DFT results

At the HSE06 level, Pt8Ag (0001) [No. 162] (t_film = 20.4 Å) shows a calculated band gap Eg of 0.00 eV.